DFT-PBEsol predicts that TiSiC₂ (P3m1, No. 156) (-2.4% uniaxial strain parallel to [112̄0]) has a strain-induced change in total energy of 6.550 meV/atom and a σ_uniaxial (tensile > 0) of -7.289 GPa. DFT-PBEsol predicts that ScInO₃ (P6₃/mmc, No. 194) (biaxial ε∥ = +1.5%, (101̄0) plane) has a cell length c of 12.72 Å, a volumetric mass density of 5.319 g/cm^3, an average nearest-neighbor distance of 2.087 Å, a shortest center-to-vertex distance in the In coordination polyhedron of 2.214 Å, a longest In bond length in the first coordination shell of 2.255 Å and a strain along the (101̄0) plane normal of -1.483 %. GFN1-xTB (tight binding) predicts that ordered Sn₀.₂Si₀.₃Ge₀.₅ (C2, No. 5) has a lowest optical-branch frequency at the BZ center (negative for an imaginary mode) of 56.22 cm^-1. PBEsol0 predicts that wurtzite GaAs (P63mc) (-1.2% biaxial strain in the (0001) plane) has a calculated band gap Eg of 1.77 eV. Experimentally, unstrained GaAs (sphalerite, F-43m) has a band gap of 1.43 eV (at Γ). DFT-PBE predicts that EuGa3Al (I4mm) has a volume per atom of 20.9 Å³ per atom. DFT (LDA) gives ordered ZnSe₀.₂Te₀.₈ (Imm2, No. 44) a ΔHf of -0.30 eV/atom. DFT (LDA) gives NaKNbSe₂ (P3m1, No. 156) a calculated band gap Eg of 0.00 eV. DFT-PBE predicts that B1 hafnium nitride has an average DOS within approximately ±0.2 eV of the Fermi level of 0.313 states/eV per atom and a mean Fermi velocity ⟨vF⟩ of 10.64 10⁵ m/s. DFT (r2SCAN) gives TaFe₃ (Fm3̄m, No. 225) a volume per atom of 12.9 Å³ per atom. DFT-PBEsol predicts that GeHf3O8 (C2) has an electron effective mass m* of 0.71 m_e. rSCAN predicts that TiZr2Ta5Si4 (Cmm2) has an average DOS within approximately ±0.4 eV of the Fermi level of 0.559 states/eV per atom. DFT (LDA) predicts that Ag₂Cu₂PF (P4mm, No. 99) has a ΔHf of -0.24 eV/atom.